First-principles data

According to MACE-MPA-0 (machine-learned potential), Mo2Co3Si4 in Imm2 has a volume of 14.0 A^3/atom.

At the hybrid DFT (HSE06) level, monoclinic CdHgZnS₃ in P2₁, No. 4 shows a volume of 23.6 A^3/atom.

According to PET-OMat-S (machine-learned potential), rhombohedral Sc₃MnNi₆Cu₆ in R3, No. 146 has a volume of 13.3 A^3/atom.

According to DFT (r2SCAN), orthorhombic YMoO₃ in Pnma, No. 62 (remark: not the ground state) has a volume of 12.3 A^3/atom.